DFT results

Ba3SrSn4O12 (P-42m) by DFT-PBE (remark: doubtful: the cell and its end members may not have kept one structure) -> ΔH$_{mix}$ relative to SrSnO$_3$ (I4/mcm) and BaSnO$_3$ (I4/mcm) 5.471 meV/atom